First-principles data

Fe2NbC2 (P-1, #2); r2SCAN+rVV10; atomic volume: 10.5 Å^3/atom